Calculated properties

- InGaZnO4 in the amorphous phase, O atom (bonded to 2 In and 2 Ga; 2.75 Å from the defect) at an O vacancy holding two H (charge +2; as one H on metal and a hydroxyl; the missing O was bonded to 3 In and 1 Zn; nearest metals In at 2.0 Å, In at 2.3 Å, In at 2.4 Å, Zn at 2.4 Å and Zn at 3.0 Å): DFT-r2SCAN (remark: such values missed their lab check; a learned potential made the glass) quadrupole coupling C_Q of ¹⁷O 1.84 MHz, field-gradient asymmetry η 0.67